First-principles data

| Crystal | Space group | Case | Method | Remark | Result |
|---|---|---|---|---|---|
| Co8Fe4GaIn3 | #221 | - | PBEsol | - | formation energy per atom 0.0 eV atom⁻¹ |
| (10-10)-oriented GaRhZr surface | #189 | film 6.2 angstroms in thickness | HSE12s | - | work function Φ 3.8 eV |
| Ba2O7Ta2 | #12 | - | MACE-MPA-0 (machine-learned potential) | - | Hill shear modulus 22.11 GPa; Young's modulus (Voigt–Reuss–Hill average) 58.49 GPa; νH 0.323; vL (polycrystal) 3.971 km s⁻¹; polycrystalline transverse sound velocity 2.033 km s⁻¹; elastic-constant Debye temperature TD 245.3 K |
| GeIrP | #31 | - | HSE06 | - | calculated bandgap 0.5 eV |
| (100)-oriented F5KRb4 surface | #139 | film 7.9 angstroms in thickness | HISS+SOC | - | electron affinity χ 0.6 eV |
| AsSe3Y4 | #139 | N_Se defect (site 1 of 2), 1-in-12 replacement | r2SCAN | - | ΔE_sub 1.2 eV |
| Ba3H10Rh2Sr | #25 | - | HSE06 | - | density 4.775 g/cm3; mean nearest-neighbour (NN) spacing 1.971 Å; cell parameter a 5.503 Å; cell length b 5.613 Å; c-axis length 8.056 Å; average distance from Sr to its 10 nearest neighbors 2.769 Å |
| AlAu3Ga2 | - | slab cut parallel to the (001) plane, approximately 10 Å in thickness, {001}-oriented in the parent tetragonal frame, silver in place of the outermost gold | HSE06 | doubtful | work function Φ 3.5 eV |
| GePd5Sn | #123 | Sn_Pd^× defect (12-fold site), 28-atom supercell, referenced to the pure elements | BEEF-vdW | doubtful: it includes the strain energy of another functional's geometry | E_form 1.9 eV |
| CCo2FeSc | #123 | V_Co^× defect, 30-atom supercell, referenced to the pure elements | HSE06 | doubtful: it includes the strain energy of another functional's geometry | E_form 1.2 eV |
| (010)-oriented BaN3W surface | #12 | film 5.8 angstroms in thickness | r2SCAN+D3(BJ)+SOC | - | calculated Eg^dir 0.984 eV |
| Fe3Si4 | #12 | - | PBEsol+DMFT | - | largest screened d-shell local moment in the paramagnetic phase 0.500 μB; largest instantaneous d-electron local moment 1.717 μB; QP mass enhancement 1.525 |
| (11-20)-oriented N3ScY2 surface | #164 | film 5.0 angstroms in thickness | HSEsol | - | electron affinity χ 2.5 eV |
| AlLuPd | #189 | - | BEEF-vdW | doubtful | mean density of states in a window of roughly ±0.2 eV centred on EF 0.617 states/eV per atom |
| (11-20)-oriented Al3CoNi2Ru2 surface | #160 | film 4.1 angstroms in thickness | HSE06 | doubtful: it includes the strain energy of another functional's geometry | surface energy per unit area 2.1 J m⁻² |
| Ga2Ni12TaW | #139 | - | WC | doubtful: it includes the strain energy of another functional's geometry | mixing energy relative to WNi6Ga and TaNi6Ga in the P4/mmm structure -3.308 meV atom⁻¹ |
| L12 MnPt3 | #221 | Ti_Mn defect, 1-in-8 replacement | LDA | doubtful | mean density of states in a window of roughly ±0.4 eV centred on EF 0.786 states/eV per atom |
| HfSSe | #12 | freestanding sheet, N = 2 layers | HISS | - | calculated Eg^dir 1.887 eV; reciprocal of the direction-averaged inverse hole effective mass 0.220 mₑ |
| Ni2RuSi5V | #44 | - | r2SCAN-L | - | mean density of states in a window of roughly ±0.4 eV centred on EF 0.307 states/eV per atom |
| (100)-oriented Bi2Ca2Cd surface | #36 | film 4.7 angstroms in thickness | PBEsol | - | mean nearest-neighbour (NN) spacing 2.989 Å; height difference between the highest and lowest nuclei in the film 4.059 Å; shortest interatomic distance 2.932 Å |
| BaRuRhP2 | I-4m2 | - | PET-MAD-S 1.6 (machine-learned potential) | without LO-TO splitting | highest phonon wavenumber at q = 0 (without LO–TO splitting) 373 cm⁻¹ |
| PtAuAgZn | P4mm | - | r2SCAN | - | cell parameter a 2.886 Å; c-axis length 7.588 Å; density 14.85 g/cm3; mean nearest-neighbour (NN) spacing 2.704 Å; shortest interatomic distance 2.592 Å |
| CaIr2Sn2 | #129 | Sn_Ir^× defect (5-fold site), periodic cell with 30 atoms | optB86b-vdW | - | mean density of states in a window of roughly ±0.4 eV centred on EF 0.411 states/eV per atom |
| CrNi3 | #123 | V_Ni^× defect (next to 12 Ni), periodic cell with 36 atoms | vdW-DF3-opt2 | - | mean density of states in a window of roughly ±0.4 eV centred on EF 1.488 states/eV per atom |
| PdPt6V | #123 | neutral vanadium-on-palladium antisite, periodic cell with 32 atoms | r2SCAN | doubtful: the cells may be in different spin or electronic states, so their differences needn't come from the stated change | mean density of states in a window of roughly ±0.4 eV centred on EF 0.988 states/eV per atom |
| Pt3SSe9Sn2 | #156 | Se_Pt^× defect (site 1 of 3), 45-atom supercell, referenced to the pure elements | MACE-MPA-0+D3(BJ) (machine-learned potential) | - | E_form 1.5 eV |
| AgCuPdTa | #129 | - | N12 | - | volume 15 Å^3/atom |
| Ag2VPO6 | C2/m | Ta substituting for V, 1 in 4 | PBEsol | - | cell parameter a 12.70 Å; cell length b 6.304 Å; c-axis length 6.252 Å; ⟨d⟩ from the doped site to its 2 NNs 1.829 Å; change in cell volume per atom 2.204 % |
| Ruddlesden–Popper O7Sr3Ti2 | #139 | Ga_Ti defect, 1-in-8 replacement | r2SCAN+rVV10 | doubtful: the moment doesn't fit the electron count, so bands are partly filled on this k-mesh | total spin moment ms of the cell 0.778 μB; max. atomic spin moment ms 0.105 μB |
| CrAl | Pnma | neutral Al-on-Cr antisite (next to 10 Al and 4 Cr), 32-atom cell, Al-rich | r2SCAN | doubtful: it includes the strain energy of another functional's geometry | E_form -2.8 eV |
| LaZnSi | I-4m2 | (100) surface, 4.2 Å film | MACE-MPA-0 (machine-learned potential) | - | surface energy per unit area 1.0 J m⁻² |
| Ag6Pt5 | #12 | - | PET-OMAD-S (machine-learned potential) | - | frequency of the lowest Γ-point optical mode (negative values denote imaginary frequencies) 49.16 cm⁻¹ |